r²SCAN molecular dynamics gives the recoil ejection of O from the surface of initially bare TiN(100), then modified (N replaced by O: 8.4 per nm²) (kick along the outward normal to the O atom, which has 5 O-Ti bonds to the surface and lies 0.18 Å below the highest atom, 0.71 nm² cell at 0 K) (remark: not checked against measurements) an estimated outward translational energy of the desorbed O atom after a recoil of 9.712 eV of 0.47 eV and an estimated outward translational energy of the desorbed O atom after a recoil of 12.12 eV of 3.01 eV.
r²SCAN molecular dynamics gives the recoil ejection of O from the surface of amorphous SiO2 with 4.1 Si-CH3 per nm² (1.45 nm² slab at 0 K, O launched along the outward normal from 1.86 Å below the top atom, 2 bonds to substrate Si) (remark: not checked against measurements; a learned potential made the glass) an estimated outward translational energy of the desorbed O atom after a recoil of 10.5 eV of 0.32 eV and an estimated outward translational energy of the desorbed O atom after a recoil of 13.03 eV of 3.19 eV.
r²SCAN molecular dynamics gives the recoil ejection of O from the surface of bare α-Al2O3(0001) (kick 25° from the outward normal at a random open azimuth to the O atom, which has 3 O-Al bonds to the surface and lies 0.14 Å below the highest atom, 1.37 nm² cell at 0 K) (remark: not checked against measurements) an estimated outward translational energy of the desorbed O atom after a recoil of 14.09 eV of 0.02 eV and an estimated outward translational energy of the desorbed O atom after a recoil of 14.86 eV of 1.07 eV.
r²SCAN molecular dynamics predicts that the recoil ejection of O from the surface of initially clean W(110) with 1.2 O atoms added per nm² (T = 0 K, cell area A = 0.85 nm², outward recoil ⊥ surface, outermost O bound to 3 substrate W atoms) (remark: not checked against measurements) has an estimated outward translational energy of the desorbed O atom after a recoil of 7.635 eV of 0.19 eV and an estimated outward translational energy of the desorbed O atom after a recoil of 10.57 eV of 3.17 eV.
r²SCAN molecular dynamics predicts that the recoil ejection of O from the surface of monolayer of MoS2, then modified (added O: 0.7 per nm²) (T = 0 K, cell area A = 1.40 nm², outward recoil ⊥ surface, outermost O bound to 1 surface S) (remark: not checked against measurements) has an estimated outward translational energy of the desorbed O atom after a recoil of 4.231 eV of 0.21 eV, an estimated outward translational energy of the desorbed O atom after a recoil of 4.409 eV of 0.48 eV, an estimated outward translational energy of the desorbed O atom after a recoil of 4.594 eV of 0.68 eV and an estimated outward translational energy of the desorbed O atom after a recoil of 4.989 eV of 1.08 eV.